bare Cu(111), surface Cu atom (bonded to 9 Cu, and to Co of the adsorbate; level with the adsorbate-free surface's top heavy atom) beside intact adsorbed CoCp(CO)2, coverage 1.14 per nm² by PBEsol ΔSCF on r2SCAN+rVV10 geometries (remark: its lab check passed, but had no case like this) => Fermi-referenced Cu 2p3/2 XPS binding energy calibrated to a single measured peak 932.60 eV, Cu 2p3/2 binding energy shift relative to the substrate peak -0.22 eV